DFT results

[PBE+D3] PdH (Fm-3m): C33 = 229 GPa, C44 = 67.5 GPa, C66 = 67.5 GPa
[DFT-r2SCAN] Nb: cell length a = 3.302 angstrom; vs observed: a = 3.3 Å (293 K, X-ray diffraction)
[DFT-HSE06] NbBr5 (P-1), on the r2SCAN+rVV10 structure: calculated smallest valence-to-conduction band separation at the same k-point = 2.50 eV
[DFT-PBEsol] EuLiPSe₄ (Ama2): atomic volume = 24.1 Å³ per atom
[DFT-HSE06] InTiPd₂ (Fm-3m): formation energy per atom = -0.69 eV atom⁻¹
[B3LYP] ZnTe: εs = 11.2; vs observed: static permittivity 9.7 (cubic, 298 K)
[optB86b-vdW] monoclinic Cu₂GeS₃: formation energy per atom = -0.36 eV atom⁻¹; vs observed: formation enthalpy -226 kJ/mol, or -0.39 eV/atom (298 K, EMF)
[vdW-DF3-opt2] rock-salt HfN (Fm-3m): formation energy per atom = -1.93 eV atom⁻¹; vs observed: formation enthalpy -373.6 kJ/mol (298.15 K)